Simulation summary

| Formula | Space group | System | Method | Remark | Result |
|---|---|---|---|---|---|
| W3Co3Ge2Si | P-62m | - | LDA | - | magnetic moment 0.0 μB/atom |
| HfSSe | P3m1 | uniaxial strain ∥ [0001]: -4.5%, transverse dimensions constant | PBE+D3(BJ) | without LO-TO splitting | highest zone-center phonon 308 cm-1 |
| MoReSe4 | - | ultrathin sheet, uniaxially strained by +1.5% along a shortest lattice vector | PBE | - | density of states within about 0.2 eV of the Fermi level 0.534 states/eV per atom; energy relative to the unstrained cell 1.643 meV/atom; uniaxial stress, positive in tension 1.128 N/m |
| FeOCl-type TiNBr | - | biaxially strained by +0.75% in the (001) plane | PBE+D3(BJ) | - | longest distance from Ti to its first shell of neighbours 2.013 Å; strain normal to the (001) plane -0.588 % |